Calculated properties

MACE-MPA-0 (machine-learned potential) predicts that G-phase MnAl12 (under uniaxial strain of +0.75% in the [111] direction) has an energy relative to the unstrained cell of 0.324 meV/atom and a uniaxial stress, positive in tension of 0.888 GPa.
SOGGA predicts that kesterite Cu2ZnSnSe4 [I-4, tetragonal] has a calculated band gap of 0.0 eV. Measurements on it find a band gap of 0.96 eV (300 K, direct, optical absorption).
LDA (VWN) gives ordered Mg0.5Cd0.5Pd2Ga [P4/mmm, tetragonal] a density of states within about 0.2 eV of the Fermi level of 0.399 states/eV per atom.
hybrid DFT (HSE06) gives AuAlS2 [P42/m] a formation energy of -0.8 eV/atom.
DFT (PBEsol) gives Co3AuAl4 [P3m1] a density of states within about 0.2 eV of the Fermi level of 0.831 states/eV per atom, a spin polarisation near the Fermi level of -40.12 % and a largest spin moment on one atom of 1.398 μB.
DFT (PBEsol) predicts that an atomically thin sheet of HfSn2Te6 (hafnium tin telluride) (remark: doubtful) has a density of states within about 0.2 eV of the Fermi level of 0.316 states/eV per atom.
DFT (r2SCAN) gives Pb3SnS4 (lead tin sulfide) [Pm-3m, cubic] a bulk modulus of 58 GPa.
hybrid DFT (HSE06) predicts that ScWN3 (scandium tungsten nitride) [C2/m, monoclinic] (using the YWN3 cell parameters) has a mean distance to the nearest neighbour of 1.932 Å and a mean distance from the Sc site to its 7 nearest neighbours of 2.402 Å.
DFT (r2SCAN) predicts that CaCo2Ge2 (calcium cobalt germanide) [I4/mmm, tetragonal] has a density of states within about 0.2 eV of the Fermi level of 0.367 states/eV per atom.
DFT (PBEsol) gives hexagonal Al4SiC4 a shear modulus (Hill average) of 124.6 GPa, a Young's modulus (Hill average) of 301.9 GPa, an elastic constant C11 of 362.5 GPa, an elastic constant C12 of 122.5 GPa and an elastic constant C13 of 53.89 GPa.
DFT (PBEsol) predicts that LaCoNb2O7Cl [P4/mmm, tetragonal] has a formation energy of -2.5 eV/atom.
mBJ gives SrSnO3 [Imma] (+2% biaxial strain in the (100) plane) (remark: doubtful) a hole mass (harmonic mean over directions) of 1.661 m_e.
DFT (PBEsol) gives CsK2OCl [P4/mbm, tetragonal] (remark: doubtful) a hole mass (harmonic mean over directions) of 0.825 m_e.
PET-OMat-S (machine-learned potential) gives the Ru-Al-Co compound RuAlCo [Pmm2, orthorhombic] (remark: not the ground state) a bulk modulus of 200 GPa.
hybrid DFT (HSE06) gives PbIn2SnO6 (lead indium tin oxide) [R-3, rhombohedral] (at 6 GPa) a change in volume of -5.476 %.
DFT (r2SCAN) gives NbCo4B2 (niobium cobalt boride) [Cmmm, orthorhombic] (NM calculation) (remark: doubtful: it includes the strain energy of another functional's geometry) an energy relative to the ferromagnetic start of 120.3 meV per Co atom.
MACE-MPA-0 (machine-learned potential) gives Fe2Co3Sn [P-3m1] a bulk modulus of 192 GPa.
DFT (PBEsol) gives RbKIn2P2O [I4mm] a volume of 24 Å³/atom.
DFT (PBEsol) gives CaTiAs2O8 [P-3, trigonal] an onset of strong absorption (10 per μm) of 3.277 eV, a reflectance at 589 nm of 14.63 %, a refractive index at 589 nm of 2.239, an extinction coefficient at 589 nm of 0.001, a refractive index at 193 nm of 1.757 and an extinction coefficient at 193 nm of 0.739.
hybrid DFT (HSE06) predicts that MgBe2Zn2S5 [R3m] (R3m order with 40% unlike pairs) has a lattice constant a of 3.699 Å, a lattice constant c of 45.94 Å, a density of 3.052 g/cm³ and a mean distance to the nearest neighbour of 2.219 Å.
HSE06+D3(BJ) predicts that NdHI2 [R3m, rhombohedral] (remark: not the ground state) has a largest spin moment on one atom of 3.004 μB.
DFT (PBEsol) predicts that YIn3AlN5 (yttrium indium aluminum nitride) [Imm2, orthorhombic] has a formation energy of -0.5 eV/atom.
DFT (PBEsol) predicts that SrLaGaO4 (strontium lanthanum gallium oxide) [I4mm, tetragonal] has an electron effective mass of 0.66 m_e.
hybrid DFT (HSE06) predicts that Cs2InBiI6 (cesium indium bismuth iodide) [Fm-3m, cubic] has a calculated smallest direct gap of 0.933 eV.
MS-B86bl gives Na2IrF6 (sodium iridium fluoride) [P-31m, trigonal] (at 15 GPa) (remark: doubtful: the result may owe much to the strain of another method's geometry) a density of states within about 0.2 eV of the Fermi level of 0.700 states/eV per atom and a spin polarisation near the Fermi level of -97.50 %.
DFT (r2SCAN) predicts that B11 TiCu (+0.75% shear, axes [110] and [001]) has a calculated band gap of 0.0 eV.
DFT (PBEsol) predicts that ordered Cd2Sn0.5Si0.5O4 [P2/m, monoclinic] (at 1.5 GPa) has a volume of 12 Å³/atom.
SCAN0 predicts that ordered Cs2KSb0.5P0.5 [P-6m2, hexagonal] has a calculated band gap of 1.4 eV.
PET-OMat-S (machine-learned potential) predicts that WMo2Ni2 [I4mm] has a lowest optical phonon at the zone centre (negative if imaginary) of 108.4 cm⁻¹.
SevenNet-0 (machine-learned potential) gives Y2CoPt3Si4 (yttrium cobalt platinum silicide) [P-4m2, tetragonal] an elastic constant C44 of 31.67 GPa, a Poisson's ratio (Hill average) of 0.409, a longitudinal speed of sound in a polycrystal of 4.399 km/s, a transverse speed of sound in a polycrystal of 1.724 km/s and an elastic Debye temperature of 227.2 K.
PET-OMat-S (machine-learned potential) predicts that Ba3NbFe2S9 (barium niobium iron sulfide) [P-3m1, trigonal] has an elastic constant C44 of 15.76 GPa, a Poisson's ratio (Hill average) of 0.342, a longitudinal speed of sound in a polycrystal of 4.434 km/s, a transverse speed of sound in a polycrystal of 2.175 km/s and an elastic Debye temperature of 258.3 K.
LAK gives δ′-NbN (+1.12% shear, axes [0001] and [1-100]) a density of states within about 0.2 eV of the Fermi level of 0.165 states/eV per atom and a mean Fermi velocity of 4.503 10⁵ m/s.